First-principles data

PBEsol ΔSCF on r²SCAN+rVV10 geometries predicts that a surface Al atom (bonded to 6 Ni and 4 Al, and to F of the adsorbate; 0.1 Å above the adsorbate-free surface's top heavy atom; Al-Ni 2.46 to 2.65 Å, Al-Al 2.75 to 2.99 Å, Al-adsorbate F 1.87 Å; one of 2 alike) beside reacted SF6 (split into F3S (on Ni) and 3 × F (on Al)) on bare NiAl(110) (coverage 1.08 per nm²) (remark: its lab check passed, but had no case like this; its calibration, in a metal, may not carry over; other products may be lower) has a core-level Al 2p3/2 binding energy (from the Fermi level, calibrated to one measured line) of 72.91 eV.